Calculated properties

EuRu2Ge2 (I4/mmm), (103) surface, ending in Ru over Ge by DFT-r2SCAN -> mean in-plane tensile surface stress 0.9 N/m
Li3P7 (P212121), S on P's site, site 4a at 0.03 0.93 0.23, in the growth that favours it most by r2SCAN with HSE06 band edges (remark: further charges may be stable) -> formation energy (EF = Eg/2) 2.17 eV
Al0.492Rh0.508 (Fm-3m), random alloy by DFT-r2SCAN -> mean separation between nearest-neighbor aluminum atoms 2.82 Å, mean first-shell distance R for Al–Rh pairs 2.64 Å, mean separation between nearest-neighbor rhodium atoms 2.81 Å
MgSi₀.₃₇₅Ge₀.₆₂₅N₂ (Pna2₁), random-alloy phase by DFT-HSE06 -> calculated bandgap energy 4.75 eV
RbF, Schottky pair, rock-salt by DFT-HSE06 -> formation energy with the defects far apart and fully ionised 1.99 eV
(001) AgAl₃As₂Te₂ surface (P4̄m2), top layer a half layer of Ag, then Te, from the bulk band edges by r2SCAN+rVV10 -> conduction band minimum below the vacuum level 3.34 eV
(110) kesterite BeCu₂Se₄Sn surface, top layer Se, then CuSn by DFT-r2SCAN -> work function φ 5.24 eV
Ga₅P₃Se₃ (Pmm2), fluorine substitutional on selenium (FSe), 1b position, fractional coordinates 0, 0.5, 0.26, optimal growth conditions for forming the defect by r2SCAN with HSE06 band edges -> formation energy at the VBM for charge state +1 0.27 eV, formation energy at the VBM for charge state -1 2.33 eV
(112) AgSr₂Zn₇ surface (P4̄m2), top layer 2 Zn, then Sr₂AgZn₃ by DFT-r2SCAN -> γ_surf 0.81 J/m^2
(111) SbTm surface (Fm3̄m), top layer a half layer of Sb, then Tm by r2SCAN+rVV10 -> work function φ 5.16 eV
(101̄) B₆Ba₃F₂O₁₁ surface (P2₁), top layer 3 O, then O, from the bulk band edges by DFT-r2SCAN -> conduction band minimum below the vacuum level 0.80 eV
(101̄0) Mn₂Na₁₄O₉ surface (P3̄), top layer Na, then NaO by r2SCAN+U -> calculated Eg(surface) 0.96 eV